Computed values

| Formula | Space group | System | Method | E_strained − E_unstrained [meV atom⁻¹] | avg. in-plane stress (+ = tension) [GPa] |
|---|---|---|---|---|---|
| tetragonal WNi | P4/mmm, #123 | +1.6% biaxial strain parallel to (001), zero out-of-plane strain | CHGNet 0.3.0 (machine-learned potential) | 10.52 | 7.642 |
| cubic zinc telluride | F-43m, #216 | (001) plane strained biaxially by +2% | MACE-MPA-0 (machine-learned potential) | 3.935 | 1.038 |